orthorhombic Al3InN4 in Cmmm, Cd_In defect, 1 in 4 / LAK (remark: doubtful) / net spin magnetic moment per cell: 0.449 μB / maximum local spin moment: 0.057 μB
triclinic Al3Ba2 in P-1, neutral V_Al defect (site 2 of 2), 30-atom cell / r²SCAN+SOC / DOS near EF (about ±0.4 eV): 0.564 states/eV per atom
orthorhombic HgCdOSe in Pca2_1 / DFT (LDA) (remark: doubtful: it includes the strain energy of another functional's geometry) / ΔHf: -0.56 eV per atom
monoclinic V2Mg2O7 in C2/m, neutral v_O defect (4-fold site), 33-atom cell / DFT-PBEsol / net spin magnetic moment per cell: 2 μB / maximum local spin moment: 0.545 μB
cubic OsCo3V4 in Im-3m / DFT-HSE06 / DOS near EF (about ±0.4 eV): 0.401 states/eV per atom / DOS spin polarization near EF: 68.55 % / maximum local spin moment: 1.804 μB
cubic SnZnCu4 in F-43m, As_Sn defect, 1 in 4 / DFT-r2SCAN / a-axis lattice constant: 6.895 Å / mean distance between the dopant and its 16 nearest neighbours: 2.870 Å / atomic volume change ΔΩ/Ω0: -0.654 %
cubic Nb in Im-3m, Ce_Nb defect, 1 in 32 / DFT-r2SCAN / DOS near EF (about ±0.4 eV): 1.348 states/eV per atom
Mg2RuH6 in Fm-3m, (111) surface, 15.2 Å film / HSE12 / computed energy gap: 4.95 eV
W2Ru3Ir3 in P-6m2, Hf substituting for W (site 1 of 2), 1 in 6 / HISS / DOS near EF (about ±0.4 eV): 0.311 states/eV per atom
B2 AlRu in Pm-3m, Au_Al defect, 1 in 16 / DFT-HSE06 / DOS near EF (about ±0.4 eV): 0.576 states/eV per atom
tetragonal Nb2HfN(100) surface in P4/nmm, 9.7 Å film / optB88-vdW / computed energy gap: 0.00 eV
tetragonal Sc3Y5 in P4mm, neutral Y_i defect, 32-atom cell, Y-rich / DFT-PBEsol / energy of formation: 1.61 eV
rhombohedral PbAt2 in R-3m, isolated sheet, 3 layers / HISS+SOC / electron affinity χ: 4.47 eV
tetragonal Fe3S in I-4 / PBEsol+DMFT / computed energy gap: 0.00 eV
anti-CdI2-type Ti2O, Nb_Ti defect, 1 in 18 / DFT-r2SCAN / DOS near EF (about ±0.4 eV): 0.385 states/eV per atom
rhombohedral Pb4SO7 in R3 / DFT-PBEsol / computed energy gap: 0.00 eV